Simulation summary

A neutral Cu monovacancy (V_{Cu}) (16-fold site) in ScCu5 in No. 216 (48-atom supercell, Cu-rich conditions) was studied in HSE06 (remark: doubtful: it includes the strain energy of another functional's geometry), where its formation energy E_f equals 1.35 eV. CaY2Te3 in No. 164 was studied in LAK, where its electronic DOS in a window of about ±0.4 eV centered on the Fermi energy equals 0.378 states/eV per atom. A neutral C self-interstitial (C_{i}) in Hf2Ta2C3 in No. 2 (35-atom supercell, elemental reference states) was studied in PBEsol (remark: doubtful: it relaxed to a cell whose proportions differ from the given one's by over 8%), where its formation energy E_f equals -1.07 eV. Within HSE12, a (11-20) surface slab of barium hexafluoronickelate(IV) (BaNiF6) (thickness of about 11 Å, with substitution of the outermost F by Cl) (remark: doubtful: the run may have ended in a false, metastable or unconverged electronic or spin state) is found to have a max. atomic spin moment m_s of 0.838 Bohr magnetons. Ga3AlP2Sb2 in No. 160 was studied in r2SCAN+SOC, where its electronic DOS in a window of about ±0.4 eV centered on the Fermi energy equals 0.035 states/eV per atom. Within BEEF-vdW, Ca3Sb2S4Te2 in R-3m is found to have a calculated maximum bandgap in the neighbourhood of the Fermi energy of 1.207 eV and a calculated energy gap between occupied and unoccupied states of 1.207 eV. A neutral F monovacancy (v_{F}) in cubic perovskite CsVF3 (40-atom supercell) was studied in r2SCAN, where its total spin moment m_s of the cell equals 1 Bohr magnetons and its max. atomic spin moment m_s equals 2.608 Bohr magnetons. A neutral S monovacancy (V_{S}) (site 2 of 2) in Zr2S3 in No. 12 (30-atom supercell, S-rich conditions) was studied in r2SCAN, where its formation energy E_f equals 3.90 eV.